{"formula": "CaGeSi", "sg": "R3m", "case": "(11-20) face, 5.9 Å thin film", "xc": "PBE+D3(BJ)", "density of states within about 0.2 eV of the Fermi energy [states/eV per atom]": 0.755}